## V<sub>3</sub>SrO<sub>6</sub> (Immm)
r²SCAN results
remark: the magnetic order is undecided
largest atomic moment: 1.06 μB
magnetisation: 0.21 T
lead of parallel spins over the best other order: -24 meV per magnetic atom

## CaSb2Te4 (R-3m), (0001) surface
r²SCAN results
surface energy: 0.04 J/m2

## BeIr<sub>2</sub>Tb<sub>2</sub> (C2/c), neutral Tb vacancy (V<sub>Tb</sub>)
r²SCAN results
remark: 4f moments left out
change of the net moment by a vacancy: 0.00 μB

## Ni<sub>4</sub>Ca<sub>3</sub>Si<sub>4</sub>N<sub>3</sub> (I4/mmm), neutral N vacancy (V<sub>N</sub>), N-rich
r²SCAN results
defect formation energy: 2.51 eV